Task: estimate the r²SCAN ΔSCF result for an O atom (of a hydroxyl; neighbours Zn at 1.94 Å (which has 4 O), Zn at 2.05 Å (4 O), Zn at 2.07 Å (4 O); H at 1.003 Å; 1.0 Å from the defect) at interstitial H (charge +1; as a hydroxyl; nearest metals Zn at 2.4 Å, Zn at 2.4 Å, Zn at 2.6 Å, Zn at 2.8 Å and Zn at 2.8 Å) in Ga-Zn-O in the amorphous phase (Ga:Zn at. ratio 1:5) (remark: a learned potential made the glass; includes a lasting rearrangement of the glass; without the cell's charged background, about 0.2 eV higher per unit of positive charge).
Answer: core-level O 1s binding-energy shift (relative to its element's mean in the defect-free film) 1.59 eV

Task: estimate the HSE06 ΔSCF on r²SCAN geometries result for an O atom (neighbours Ga at 1.85 Å (which has 4 O), Ga at 1.89 Å (4 O), Zn at 1.93 Å (4 O); 3.27 Å from the defect) at an O vacancy (charge +2; the missing O was bonded to 2 In and 1 Zn; nearest metals In at 2.2 Å, Ga at 2.4 Å, Zn at 2.7 Å, Ga at 3.0 Å and In at 3.0 Å) in amorphous InGaZnO4 (remark: not checked against measurements; a learned potential made the glass; without the cell's charged background, about 0.2 eV higher per unit of positive charge).
Answer: core-level O 1s binding-energy shift (relative to its element's mean in the defect-free film) 0.14 eV